Relaxed structures from a DFT study of a Si vacancy near the interface of Si4O5N2 on Si(001)

They can include metastable forms and reference structures, such as a clean host or a free molecule. Learned potentials proposed many of the starting structures, and made any amorphous part.

A periodic cell (H6N22O54Si153, charge +3, net moment 1 μB), relaxed in r2SCAN:
235
Lattice="11.5491 0 0 0 11.5491 0 -0.5436 -0.5228 28.8671" pbc="T T T"
O 10.923 7.291 0.164
O 0.39 11.357 0.328
O 3.302 11.34 0.353
Si 9.304 3.843 0.544
Si 10.292 11.421 0.497
Si 2.2 3.557 0.648
O 5.152 6.029 0.602
Si 4.576 7.543 0.649
Si 4.949 11.272 0.608
Si 5.199 3.277 0.808
Si 9.473 7.446 0.988
Si 2.27 7.597 0.999
Si 1.839 11.363 1.128
Si 9.548 1.797 1.808
O 5.542 8.088 1.848
Si 5.47 5.238 2.037
Si 1.785 5.537 2.023
Si 9.535 9.578 1.956
Si 5.484 1.47 2.155
Si 9.38 5.516 2.215
Si 1.823 1.845 2.255
Si 5.526 9.672 2.306
Si 1.8 9.416 2.388
Si 7.581 1.731 3.266
Si 11.329 1.871 3.411
Si 7.391 5.608 3.404
Si 11.391 5.566 3.419
Si 7.61 9.665 3.395
Si 3.636 5.559 3.496
Si 11.312 9.478 3.513
Si 3.686 1.732 3.633
Si 3.663 9.581 3.743
Si 7.474 3.663 4.731
Si 7.479 7.617 4.694
Si 7.563 -0.052 4.822
Si 11.329 -0.084 4.795
Si 11.334 7.508 4.804
Si 3.673 3.699 4.921
Si 11.352 3.719 4.861
Si 3.678 7.515 4.869
Si 3.616 11.456 5.063
Si 9.38 7.549 6.126
Si 5.635 -0.103 6.22
Si 9.439 -0.079 6.211
Si 1.717 3.7 6.233
Si 5.621 3.689 6.209
Si 9.384 3.72 6.158
Si 1.709 7.551 6.176
Si 5.62 7.569 6.171
Si 1.632 -0.088 6.257
Si 5.608 5.644 7.542
Si 9.38 5.646 7.532
Si 1.673 9.493 7.526
Si 5.584 9.497 7.538
Si 9.406 9.492 7.504
Si 1.685 1.809 7.618
Si 5.586 1.789 7.589
Si 9.404 1.831 7.584
Si 1.709 5.647 7.571
Si 3.643 1.795 8.919
Si 3.661 5.655 8.906
Si 7.491 5.654 8.939
Si 11.312 5.655 8.911
Si 3.613 9.516 8.851
Si 7.494 9.505 8.902
Si 11.314 9.506 8.891
Si 7.472 1.816 8.961
Si 11.319 1.825 8.957
Si 3.61 7.622 10.235
Si 3.62 -0.144 10.258
Si 7.497 -0.131 10.292
Si 11.316 -0.129 10.284
Si 3.634 3.715 10.273
Si 7.429 3.742 10.312
Si 11.319 3.737 10.303
Si 7.476 7.596 10.274
Si 11.319 7.605 10.253
Si 1.713 -0.106 11.636
Si 5.53 -0.083 11.618
Si 1.722 3.7 11.641
Si 9.368 3.68 11.614
Si 1.692 7.563 11.621
Si 9.407 7.63 11.616
Si 5.52 7.673 11.601
Si 9.409 -0.117 11.673
Si 5.497 3.794 11.706
Si 9.375 5.647 12.836
Si 1.692 1.784 13.05
Si 5.527 1.806 13.01
Si 1.674 5.623 12.983
Si 5.335 5.818 12.998
Si 1.71 9.487 13.004
Si 9.417 9.522 13.049
Si 5.637 9.562 13.044
Si 9.39 1.797 13.051
Si 7.406 5.823 14.051
Si 11.231 5.44 14.229
Si 3.671 9.783 14.241
Si -0.237 1.71 14.429
Si 3.634 1.838 14.4
Si 7.432 1.754 14.391
Si -0.196 9.456 14.391
Si 3.433 5.896 14.539
Si 7.537 9.719 14.499
Si 7.282 3.898 15.302
Si -0.166 7.377 15.476
Si 7.585 7.64 15.547
Si 3.525 3.841 15.721
Si -0.211 -0.221 15.809
Si 3.723 -0.075 15.85
Si 11.217 3.608 15.818
Si 7.62 0.023 16.075
Si 9.023 3.864 16.765
Si 5.525 4.352 16.827
Si 1.631 6.7 16.796
Si 9.504 7.088 16.814
Si 1.72 0.179 17.022
H 1.705 1.676 17.015
Si 6.133 6.612 17.007
Si 1.65 4.248 17.08
Si 5.599 -0.071 17.334
N 9.257 5.435 17.421
Si 9.683 -0.055 17.504
O 8.266 2.766 17.786
O 1.686 7.759 18.038
O 5.383 10.068 18.195
N 5.655 1.302 18.446
O 5.966 3.895 18.361
N 9.832 7.606 18.438
O 10.232 1.102 18.547
O 6.513 6.824 18.532
O 9.49 10.192 18.451
Si 6.882 2.568 18.639
O 1.962 3.643 18.56
Si 9.727 5.969 18.969
Si 1.863 -0.107 19.348
O 11.148 5.357 19.435
Si 9.431 8.913 19.449
N 3.576 -0.155 19.603
Si 1.886 8.299 19.584
O 3.49 8.607 19.577
Si 4.467 9.902 19.562
Si 4.546 1.271 19.82
N 1.06 1.423 19.95
Si 7.235 7.031 19.996
N 7.844 8.646 20.042
N 1.206 9.899 19.957
Si 10.88 1.267 20.057
O 7.396 2.314 20.134
Si 1.93 2.974 20.053
N 8.545 5.887 20.167
O 1.369 7.034 20.529
N 3.496 2.478 20.578
O 7.595 -0.307 20.802
Si 0.466 5.643 20.794
O 10.422 8.961 20.773
O 5.46 9.692 20.812
O 10.647 -0.092 20.884
O 10.157 2.438 20.912
H 6.145 6.828 20.945
O 1.338 4.239 20.974
Si 7.06 9.742 21.093
Si -0.033 10.122 21.16
Si 7.061 1.166 21.262
N 5.38 1.113 21.361
Si 9.067 5.619 21.78
N 10.801 5.852 22.027
H 2.917 0.49 22.1
Si 3.895 1.58 22.1
O 8.656 4.131 22.24
Si 9.273 2.643 22.286
O 8.008 1.634 22.48
O 8.123 6.699 22.541
O 7.356 9.269 22.621
O 0.65 10.329 22.622
Si 7.257 7.812 23.334
O 5.668 7.432 23.365
O 10.208 2.44 23.57
O 3.963 2.036 23.659
Si 11 6.158 23.724
H 1.254 4.686 23.77
O 10.823 7.741 24.061
Si 1.05 10.864 24.139
H 7.094 4.356 24.342
N 0.892 5.456 24.317
O 3.246 8.087 24.336
O 2.549 -0.087 24.375
O 9.663 5.533 24.435
O 0.072 0.521 24.568
Si 4.726 7.51 24.683
Si 3.601 1.026 24.928
Si 10.53 1.646 24.935
N 7.859 7.738 24.93
N 0.897 9.473 25.116
N 7.128 4.94 25.166
Si 8.405 6.07 25.316
Si 10.924 8.748 25.339
O 4.941 0.272 25.43
O 4.617 6.022 25.364
O 9.806 9.905 25.433
Si 2.216 8.494 25.543
O 9.247 0.917 25.604
N 5.397 8.616 25.823
O -0.482 2.758 25.968
Si 1.368 5.547 25.974
Si 7.079 8.827 26.038
N 7.293 10.549 26.028
O 3.042 1.934 26.147
Si 5.747 5.14 26.157
O 1.832 7.073 26.229
Si 8.922 11.012 26.235
O 2.49 4.463 26.405
Si 5.96 -0.08 26.655
O 10.899 7.902 26.714
O 2.971 9.379 26.659
N 5.107 3.667 26.79
N 8.885 6.14 26.944
Si 3.415 3.279 27.005
N 0.019 5.245 27.014
Si 4.468 9.103 27.166
O 6.52 1.295 27.314
Si -0.383 3.602 27.333
O 6.299 6.028 27.414
Si 10.472 6.503 27.423
O 7.471 8.376 27.557
O 9.237 11.012 27.835
Si 6.091 2.751 27.914
Si 7.635 6.786 27.936
N 5.107 10.545 27.886
O 0.716 2.82 28.217
O 4.393 7.902 28.232
O 9.882 3.564 28.284
O 7.42 3.468 28.491
H 1.2 7.335 28.519
N 3.193 2.984 28.734

A periodic cell (H6N22O54Si153, charge +4), relaxed in r2SCAN:
235
Lattice="11.5491 0 0 0 11.5491 0 -0.5436 -0.5228 28.8671" pbc="T T T"
O 10.924 7.291 0.164
O 0.39 11.358 0.345
O 3.306 11.346 0.371
Si 9.302 3.847 0.536
Si 10.29 11.425 0.49
Si 2.2 3.554 0.638
O 5.156 6.028 0.608
Si 4.584 7.544 0.644
Si 4.955 11.282 0.6
Si 5.201 3.274 0.794
Si 9.473 7.445 0.979
Si 2.276 7.596 0.991
Si 1.84 11.365 1.132
Si 9.546 1.802 1.814
O 5.551 8.096 1.842
Si 5.474 5.237 2.039
Si 1.788 5.538 2.029
Si 9.531 9.576 1.958
Si 5.491 1.478 2.164
Si 9.382 5.518 2.216
Si 1.821 1.853 2.267
Si 5.531 9.673 2.315
Si 1.8 9.406 2.394
Si 7.585 1.731 3.271
Si 11.327 1.872 3.412
Si 7.396 5.603 3.405
Si 11.393 5.562 3.416
Si 7.613 9.667 3.402
Si 3.639 5.55 3.495
Si 11.309 9.483 3.509
Si 3.689 1.73 3.632
Si 3.662 9.578 3.744
Si 7.477 3.664 4.738
Si 7.482 7.617 4.696
Si 7.567 -0.052 4.83
Si 11.332 -0.085 4.802
Si 11.339 7.508 4.804
Si 3.673 3.698 4.93
Si 11.353 3.723 4.867
Si 3.683 7.509 4.873
Si 3.621 11.45 5.069
Si 9.383 7.549 6.124
Si 5.641 -0.103 6.224
Si 9.442 -0.077 6.214
Si 1.718 3.698 6.236
Si 5.625 3.686 6.212
Si 9.387 3.72 6.161
Si 1.712 7.551 6.174
Si 5.625 7.568 6.173
Si 1.635 -0.088 6.259
Si 5.606 5.643 7.544
Si 9.383 5.647 7.531
Si 1.679 9.492 7.527
Si 5.587 9.498 7.54
Si 9.41 9.492 7.502
Si 1.687 1.808 7.622
Si 5.587 1.79 7.594
Si 9.408 1.832 7.586
Si 1.709 5.646 7.571
Si 3.646 1.792 8.921
Si 3.662 5.655 8.907
Si 7.494 5.654 8.938
Si 11.313 5.654 8.911
Si 3.618 9.514 8.853
Si 7.5 9.504 8.902
Si 11.317 9.505 8.889
Si 7.48 1.815 8.959
Si 11.32 1.821 8.958
Si 3.611 7.62 10.234
Si 3.623 -0.144 10.259
Si 7.5 -0.129 10.289
Si 11.32 -0.132 10.283
Si 3.633 3.714 10.271
Si 7.431 3.741 10.308
Si 11.321 3.735 10.3
Si 7.477 7.596 10.272
Si 11.321 7.604 10.251
Si 1.715 -0.112 11.638
Si 5.536 -0.084 11.616
Si 1.723 3.695 11.639
Si 9.37 3.679 11.61
Si 1.693 7.559 11.62
Si 9.409 7.629 11.613
Si 5.522 7.671 11.6
Si 9.412 -0.12 11.671
Si 5.501 3.79 11.699
Si 9.376 5.646 12.834
Si 1.692 1.781 13.047
Si 5.528 1.806 13.006
Si 9.391 1.795 13.047
Si 1.675 5.618 12.977
Si 5.338 5.81 12.988
Si 1.706 9.481 13.004
Si 9.416 9.521 13.047
Si 5.639 9.563 13.04
Si 7.406 5.82 14.047
Si 11.234 5.437 14.227
Si 3.67 9.789 14.236
Si -0.235 1.708 14.428
Si 3.634 1.833 14.399
Si 7.433 1.754 14.389
Si -0.198 9.456 14.393
Si 3.443 5.886 14.521
Si 7.536 9.718 14.499
Si 7.282 3.897 15.299
Si -0.175 7.376 15.473
Si 7.579 7.636 15.545
Si 3.524 3.842 15.718
Si -0.212 -0.222 15.809
Si 11.214 3.607 15.815
Si 3.721 -0.078 15.855
Si 7.619 0.023 16.074
Si 9.021 3.862 16.767
Si 5.526 4.351 16.827
Si 1.594 6.696 16.823
Si 9.495 7.085 16.816
Si 1.716 0.175 17.026
H 1.702 1.673 17.009
Si 6.131 6.61 17.011
Si 1.649 4.243 17.082
Si 5.599 -0.072 17.338
N 9.254 5.433 17.422
Si 9.683 -0.055 17.506
O 8.263 2.761 17.781
O 1.665 7.763 18.049
O 5.382 10.066 18.193
N 5.653 1.302 18.445
O 5.966 3.893 18.357
N 9.825 7.607 18.435
O 9.485 10.192 18.448
O 10.234 1.104 18.544
O 6.504 6.826 18.535
Si 6.881 2.567 18.64
O 1.962 3.637 18.558
Si 9.725 5.97 18.97
Si 1.862 -0.107 19.356
O 11.149 5.363 19.433
Si 9.426 8.914 19.449
N 3.575 -0.155 19.602
Si 1.882 8.302 19.596
O 3.486 8.607 19.57
Si 4.465 9.9 19.562
Si 4.545 1.271 19.822
N 1.058 1.423 19.951
Si 7.231 7.031 19.998
N 7.84 8.646 20.041
N 1.205 9.902 19.965
Si 10.878 1.268 20.056
O 7.395 2.314 20.134
Si 1.93 2.973 20.055
N 8.542 5.887 20.167
O 1.368 7.035 20.537
N 3.495 2.478 20.578
O 7.592 -0.307 20.8
Si 0.465 5.644 20.795
O 10.419 8.961 20.771
O 5.457 9.691 20.812
O 10.641 -0.09 20.882
O 10.155 2.441 20.908
H 6.143 6.827 20.949
O 1.336 4.239 20.971
Si 7.056 9.742 21.093
Si -0.04 10.124 21.162
Si 7.061 1.165 21.263
N 5.379 1.113 21.362
Si 9.065 5.617 21.78
N 10.799 5.85 22.027
H 2.916 0.492 22.101
Si 3.894 1.581 22.1
O 8.653 4.131 22.242
Si 9.272 2.643 22.283
O 8.009 1.632 22.48
O 8.124 6.696 22.546
O 7.356 9.27 22.621
O 0.64 10.332 22.626
Si 7.257 7.812 23.331
O 5.668 7.432 23.366
O 10.21 2.441 23.565
O 3.962 2.037 23.66
Si 10.999 6.157 23.722
H 1.267 4.697 23.764
O 10.821 7.74 24.062
Si 1.047 10.864 24.139
H 7.092 4.359 24.339
N 0.893 5.458 24.317
O 3.244 8.092 24.339
O 2.548 -0.09 24.376
O 9.667 5.53 24.44
O 0.074 0.522 24.576
Si 4.725 7.513 24.68
Si 3.599 1.024 24.923
Si 10.53 1.648 24.93
N 7.859 7.737 24.93
N 0.896 9.474 25.118
N 7.127 4.94 25.166
Si 8.406 6.07 25.312
Si 10.924 8.748 25.337
O 4.94 0.272 25.431
O 4.614 6.027 25.366
O 9.805 9.905 25.433
Si 2.213 8.497 25.545
O 9.246 0.921 25.603
N 5.397 8.619 25.823
O -0.486 2.761 25.965
Si 1.369 5.551 25.971
Si 7.081 8.827 26.036
N 7.295 10.55 26.029
O 3.041 1.931 26.148
Si 5.746 5.145 26.152
O 1.833 7.075 26.234
Si 8.924 11.015 26.228
O 2.488 4.465 26.41
Si 5.963 -0.078 26.648
O 10.897 7.906 26.717
O 2.968 9.381 26.665
N 5.106 3.669 26.787
N 8.883 6.138 26.944
Si 3.415 3.279 26.993
N 0.02 5.248 27.015
Si 4.467 9.105 27.161
O 6.525 1.295 27.312
Si -0.384 3.606 27.326
O 6.295 6.026 27.417
Si 10.471 6.505 27.419
O 7.468 8.377 27.559
O 9.241 11.018 27.832
Si 6.093 2.752 27.9
Si 7.632 6.787 27.929
N 5.108 10.55 27.886
O 0.711 2.819 28.217
O 4.397 7.909 28.234
O 9.883 3.566 28.286
O 7.415 3.47 28.494
H 1.199 7.337 28.515
N 3.193 2.982 28.732

A periodic cell (H6N22O54Si153, net moment 2 μB), relaxed in r2SCAN:
235
Lattice="11.5491 0 0 0 11.5491 0 -0.5436 -0.5228 28.8671" pbc="T T T"
O 10.928 7.294 0.159
O 3.3 11.332 0.32
O 0.395 11.362 0.305
Si 10.301 11.421 0.509
Si 9.314 3.841 0.553
O 5.14 6.033 0.59
Si 4.943 11.256 0.621
Si 2.205 3.565 0.659
Si 4.568 7.546 0.653
Si 5.201 3.286 0.829
Si 9.482 7.451 1
Si 2.266 7.607 1.014
Si 1.846 11.364 1.123
Si 9.556 1.796 1.812
O 5.54 8.08 1.848
Si 5.466 5.245 2.034
Si 1.79 5.54 2.017
Si 9.547 9.585 1.964
Si 5.475 1.46 2.14
Si 1.831 1.839 2.239
Si 9.384 5.518 2.217
Si 5.522 9.673 2.291
Si 1.806 9.438 2.385
Si 7.572 1.735 3.264
Si 11.341 1.873 3.417
Si 7.387 5.618 3.403
Si 11.399 5.574 3.427
Si 7.604 9.666 3.392
Si 3.64 5.574 3.504
Si 11.324 9.475 3.526
Si 3.686 1.737 3.638
Si 3.674 9.583 3.746
Si 7.473 3.669 4.73
Si 7.478 7.621 4.701
Si 11.333 -0.078 4.801
Si 7.559 -0.049 4.822
Si 11.333 7.513 4.817
Si 3.675 3.704 4.917
Si 11.357 3.722 4.861
Si 3.675 7.527 4.876
Si 3.614 -0.084 5.061
Si 9.379 7.551 6.139
Si 5.63 -0.1 6.228
Si 9.438 -0.075 6.215
Si 1.72 3.706 6.241
Si 5.618 3.697 6.215
Si 9.385 3.729 6.159
Si 1.71 7.554 6.191
Si 5.616 7.572 6.184
Si 1.639 -0.087 6.268
Si 9.377 5.65 7.547
Si 1.67 9.496 7.54
Si 9.4 9.496 7.517
Si 1.686 1.814 7.628
Si 5.586 1.796 7.597
Si 9.4 1.841 7.585
Si 1.709 5.65 7.585
Si 5.611 5.648 7.558
Si 5.58 9.501 7.551
Si 3.645 1.796 8.936
Si 3.659 5.66 8.925
Si 11.312 5.655 8.928
Si 3.61 9.52 8.872
Si 7.489 9.51 8.919
Si 11.312 9.509 8.906
Si 7.475 1.824 8.969
Si 11.314 1.824 8.963
Si 7.489 5.658 8.961
Si 3.623 -0.138 10.278
Si 7.489 -0.12 10.302
Si 11.319 -0.124 10.297
Si 3.635 3.719 10.291
Si 7.42 3.746 10.335
Si 11.315 3.733 10.314
Si 3.61 7.624 10.261
Si 7.465 7.602 10.299
Si 11.32 7.608 10.273
Si 5.54 -0.097 11.638
Si 9.364 3.68 11.628
Si 9.404 7.631 11.63
Si 5.514 7.69 11.64
Si 1.709 -0.13 11.656
Si 9.406 -0.127 11.679
Si 1.716 3.692 11.657
Si 5.489 3.808 11.741
Si 1.688 7.572 11.652
Si 9.348 5.649 12.852
Si 5.524 1.803 13.017
Si 1.662 5.615 12.996
Si 5.311 5.838 13.043
Si 1.747 9.498 13.034
Si 1.705 1.772 13.059
Si 9.388 1.786 13.054
Si 9.404 9.517 13.072
Si 5.6 9.586 13.078
Si 7.391 5.838 14.082
Si 11.213 5.445 14.231
Si -0.234 1.706 14.426
Si 3.644 1.826 14.426
Si 7.434 1.76 14.395
Si -0.186 9.432 14.38
Si 3.673 9.566 14.392
Si 7.519 9.652 14.519
Si 3.38 5.886 14.598
Si 7.258 3.9 15.302
Si -0.164 7.369 15.5
Si 7.488 7.597 15.638
Si 3.556 3.814 15.735
Si -0.207 -0.237 15.8
Si 3.731 -0.102 15.803
Si 11.214 3.604 15.813
Si 7.611 0.002 16.058
Si 9.013 3.869 16.744
Si 1.731 6.692 16.702
Si 5.545 4.461 16.825
Si 9.474 7.089 16.796
Si 1.741 0.176 16.989
H 1.709 1.673 17.015
Si 1.665 4.251 17.048
Si 5.787 6.816 17.074
Si 5.582 -0.061 17.309
N 9.267 5.43 17.413
Si 9.674 -0.063 17.482
O 8.267 2.767 17.78
O 1.768 7.739 17.988
O 5.397 10.092 18.214
N 5.644 1.319 18.434
O 5.976 3.928 18.354
N 9.843 7.602 18.434
O 10.223 1.092 18.543
O 9.5 10.194 18.456
Si 6.87 2.594 18.611
O 1.941 3.657 18.555
O 6.483 6.831 18.552
Si 9.724 5.967 18.949
Si 1.865 -0.11 19.307
O 11.132 5.335 19.441
Si 9.438 8.905 19.435
Si 1.903 8.285 19.525
N 3.572 -0.151 19.612
O 3.502 8.615 19.603
Si 4.474 9.911 19.564
Si 4.543 1.279 19.798
N 1.059 1.422 19.937
N 1.207 9.887 19.917
Si 10.883 1.258 20.037
Si 1.923 2.977 20.03
Si 7.222 7.034 19.963
N 7.854 8.649 20.041
O 7.385 2.325 20.116
N 8.549 5.898 20.163
O 1.369 7.03 20.49
N 3.489 2.483 20.569
O 7.598 -0.3 20.809
Si 0.469 5.642 20.772
O 10.428 8.957 20.771
O 5.465 9.703 20.822
O 10.665 -0.095 20.885
O 10.159 2.425 20.908
O 1.34 4.239 20.976
H 6.192 6.841 20.984
Si 7.068 9.742 21.081
Si -0.016 10.111 21.128
Si 7.056 1.178 21.238
N 5.375 1.121 21.35
Si 9.077 5.628 21.758
N 10.813 5.856 22.024
H 2.91 0.496 22.096
Si 3.889 1.584 22.078
O 8.677 4.139 22.238
Si 9.273 2.643 22.271
O 7.996 1.65 22.466
O 8.151 6.687 22.572
O 7.363 9.268 22.617
O 0.672 10.32 22.601
Si 7.271 7.811 23.325
O 5.681 7.424 23.37
O 3.963 2.038 23.645
O 10.198 2.431 23.566
H 1.308 4.736 23.737
Si 11.004 6.157 23.715
O 10.824 7.742 24.058
Si 1.058 10.859 24.116
H 7.101 4.372 24.337
N 0.897 5.458 24.314
O 3.257 8.078 24.331
O 2.552 -0.083 24.372
O 0.073 0.513 24.55
O 9.683 5.533 24.454
Si 4.739 7.506 24.686
Si 3.607 1.033 24.919
Si 10.534 1.641 24.928
N 7.865 7.744 24.929
N 0.905 9.47 25.101
N 7.139 4.944 25.169
Si 8.415 6.078 25.316
Si 10.931 8.747 25.335
O 4.947 0.276 25.423
O 4.63 6.019 25.366
O 9.813 9.905 25.441
Si 2.223 8.491 25.535
O 9.257 0.91 25.607
N 5.401 8.616 25.824
O -0.475 2.751 25.963
Si 1.373 5.544 25.971
Si 7.082 8.829 26.038
N 7.295 10.552 26.026
O 3.051 1.943 26.136
Si 5.758 5.137 26.166
O 1.84 7.071 26.222
Si 8.925 11.01 26.247
O 2.498 4.463 26.396
O 2.979 9.38 26.643
Si 5.956 -0.08 26.661
O 10.912 7.899 26.708
N 5.116 3.667 26.794
N 8.891 6.148 26.944
Si 3.421 3.281 27.016
N 0.022 5.242 27.005
Si 4.471 9.103 27.17
O 6.514 1.297 27.314
Si -0.375 3.597 27.333
O 6.312 6.03 27.416
Si 10.48 6.503 27.424
O 7.475 8.379 27.555
O 9.232 11.009 27.842
Si 6.091 2.751 27.935
Si 7.645 6.791 27.946
N 5.11 10.542 27.883
O 0.729 2.824 28.211
O 4.387 7.893 28.221
O 9.885 3.562 28.276
O 7.433 3.462 28.486
H 1.206 7.335 28.526
N 3.198 2.989 28.731

A periodic cell (H6N22O54Si153, charge -1, net moment 1 μB), relaxed in r2SCAN:
235
Lattice="11.5491 0 0 0 11.5491 0 -0.5436 -0.5228 28.8671" pbc="T T T"
O 10.925 7.292 0.143
O 3.309 11.327 0.316
O 0.404 11.356 0.299
Si 10.309 11.414 0.502
Si 9.313 3.838 0.556
O 5.15 6.029 0.589
Si 4.951 11.252 0.622
Si 2.206 3.564 0.655
Si 4.575 7.54 0.65
Si 5.202 3.285 0.826
Si 9.484 7.448 0.993
Si 2.277 7.599 1.014
Si 1.854 11.359 1.121
Si 9.567 1.79 1.808
O 5.557 8.078 1.835
Si 5.476 5.241 2.036
Si 1.8 5.535 2.02
Si 9.559 9.579 1.961
Si 5.487 1.459 2.134
Si 1.845 1.834 2.234
Si 9.391 5.516 2.216
Si 5.537 9.669 2.288
Si 1.824 9.433 2.383
Si 7.585 1.73 3.262
Si 11.357 1.868 3.41
Si 7.398 5.613 3.408
Si 11.409 5.568 3.426
Si 7.619 9.661 3.392
Si 3.654 5.571 3.507
Si 11.343 9.466 3.518
Si 3.701 1.733 3.636
Si 3.693 9.579 3.747
Si 7.494 3.662 4.734
Si 7.498 7.618 4.705
Si 7.581 -0.054 4.822
Si 11.362 -0.088 4.787
Si 11.355 7.508 4.814
Si 3.696 3.698 4.919
Si 11.377 3.713 4.859
Si 3.698 7.525 4.88
Si 3.642 -0.087 5.063
Si 9.406 7.547 6.139
Si 5.659 -0.099 6.237
Si 9.475 -0.087 6.196
Si 1.74 3.699 6.241
Si 5.64 3.692 6.22
Si 9.41 3.716 6.161
Si 1.732 7.549 6.193
Si 5.64 7.572 6.191
Si 1.663 -0.094 6.264
Si 9.412 5.643 7.543
Si 1.7 9.493 7.542
Si 9.44 9.497 7.511
Si 1.713 1.804 7.626
Si 5.621 1.797 7.612
Si 9.446 1.815 7.575
Si 1.737 5.645 7.585
Si 5.641 5.644 7.562
Si 5.614 9.5 7.562
Si 3.667 1.787 8.939
Si 3.687 5.657 8.927
Si 11.342 5.653 8.932
Si 3.639 9.517 8.878
Si 7.539 9.511 8.918
Si 11.346 9.509 8.911
Si 7.536 1.798 8.961
Si 11.348 1.814 8.972
Si 7.53 5.651 8.955
Si -0.195 -0.13 10.316
Si 3.641 -0.142 10.29
Si 7.505 -0.132 10.322
Si -0.183 3.73 10.319
Si 3.671 3.711 10.288
Si 7.526 3.721 10.307
Si -0.189 7.609 10.277
Si 3.645 7.621 10.265
Si 7.524 7.601 10.287
Si 5.593 3.724 11.647
Si 9.451 7.633 11.643
Si 5.576 7.673 11.609
Si 5.545 -0.152 11.668
Si 1.739 -0.141 11.692
Si 9.431 -0.11 11.686
Si 1.755 3.716 11.674
Si 9.442 3.717 11.668
Si 1.722 7.583 11.662
Si 5.485 5.727 12.874
Si 9.505 5.685 12.933
Si 5.547 1.775 13.008
Si 1.803 5.644 13.019
Si 1.741 1.788 13.067
Si 9.428 1.806 13.069
Si 1.786 9.489 13.078
Si 5.537 9.526 13.118
Si 9.397 9.534 13.069
Si 7.481 5.832 14.057
Si 3.674 1.832 14.44
Si 7.455 1.762 14.386
Si -0.154 5.551 14.352
Si 3.698 5.941 14.389
Si -0.2 9.491 14.37
Si -0.196 1.77 14.45
Si 3.65 9.31 14.543
Si 7.495 9.648 14.504
Si 7.281 3.904 15.286
Si -0.186 7.526 15.623
Si 7.418 7.598 15.622
Si 3.728 -0.162 15.75
Si 3.616 3.901 15.652
Si -0.215 -0.19 15.801
Si -0.277 3.66 15.871
Si 7.592 0.001 16.048
Si 9.025 3.876 16.733
Si 5.564 4.472 16.808
Si 9.388 7.126 16.79
Si 1.757 0.167 16.968
H 1.743 1.663 16.968
Si 5.703 6.823 17.039
Si 1.762 4.248 17.073
Si 1.563 7.468 17.198
Si 5.546 -0.056 17.286
N 9.224 5.453 17.392
O 1.8 5.853 17.45
Si 9.65 -0.051 17.479
O 8.272 2.774 17.777
O 5.357 10.099 18.2
O 5.985 3.929 18.343
N 5.626 1.32 18.428
N 9.767 7.613 18.447
O 2.046 3.517 18.508
O 6.405 6.857 18.531
O 9.456 10.209 18.461
O 10.2 1.095 18.555
Si 6.866 2.59 18.594
Si 9.665 5.973 18.932
Si 1.824 -0.072 19.301
O 11.063 5.322 19.426
Si 9.374 8.922 19.441
Si 1.734 8.347 19.454
O 3.364 8.648 19.49
Si 4.395 9.906 19.516
N 3.535 -0.134 19.607
Si 4.526 1.279 19.792
Si 7.16 7.024 19.934
N 1.131 9.97 19.942
Si 10.85 1.288 20.045
N 1.025 1.437 19.953
Si 1.923 2.968 20.02
N 7.794 8.639 20.041
O 7.379 2.302 20.101
N 8.489 5.885 20.148
O 1.293 7.056 20.465
N 3.473 2.475 20.596
Si 0.426 5.652 20.729
O 7.538 -0.33 20.799
O 10.364 9.004 20.78
O 5.378 9.658 20.786
O 10.59 -0.034 20.936
O 10.14 2.477 20.902
O 1.325 4.262 20.908
H 6.147 6.819 20.973
Si 6.98 9.721 21.062
Si -0.09 10.168 21.144
Si 7.037 1.161 21.222
N 5.36 1.11 21.348
Si 9.035 5.62 21.737
N 10.776 5.844 22.003
H 2.907 0.469 22.109
Si 3.876 1.566 22.078
Si 9.246 2.649 22.263
O 8.632 4.14 22.251
O 7.987 1.63 22.446
O 8.129 6.686 22.568
O 7.278 9.259 22.606
O 0.608 10.343 22.62
Si 7.235 7.801 23.312
O 5.653 7.387 23.373
O 3.949 2.026 23.647
O 10.169 2.428 23.563
H 1.339 4.794 23.694
Si 10.982 6.154 23.689
O 10.804 7.743 24.033
Si 1.031 10.866 24.124
H 7.082 4.381 24.322
N 0.878 5.46 24.299
O 3.239 8.071 24.332
O 2.53 -0.089 24.382
O 9.674 5.534 24.453
O 0.061 0.524 24.579
Si 4.718 7.495 24.688
Si 3.593 1.026 24.918
Si 10.509 1.646 24.927
N 7.846 7.744 24.915
N 0.889 9.466 25.099
N 7.124 4.946 25.16
Si 8.401 6.081 25.304
Si 10.914 8.741 25.314
O 4.932 0.265 25.422
O 4.609 6.014 25.381
O 9.799 9.902 25.423
Si 2.206 8.489 25.535
O 9.234 0.909 25.607
N 5.386 8.612 25.816
O 11.044 2.755 25.965
Si 1.361 5.54 25.955
Si 7.068 8.825 26.028
N 7.284 10.547 26.022
O 3.044 1.937 26.139
Si 5.749 5.133 26.164
O 1.829 7.065 26.22
Si 8.915 11.003 26.24
O 2.488 4.457 26.382
O 2.965 9.375 26.643
Si 5.946 -0.086 26.656
O 10.896 7.893 26.687
N 5.11 3.662 26.789
N 8.879 6.147 26.933
Si 3.414 3.279 27.011
N 0.013 5.241 26.991
Si 4.46 9.099 27.166
O 6.504 1.291 27.308
Si -0.381 3.599 27.332
O 6.306 6.023 27.415
Si 10.469 6.499 27.408
O 7.463 8.374 27.546
O 9.237 10.994 27.833
Si 6.087 2.747 27.931
Si 7.639 6.788 27.941
N 5.106 10.535 27.878
O 0.73 2.829 28.204
O 4.381 7.885 28.213
O 9.888 3.575 28.287
O 7.437 3.448 28.477
H 1.213 7.324 28.527
N 3.199 2.991 28.726
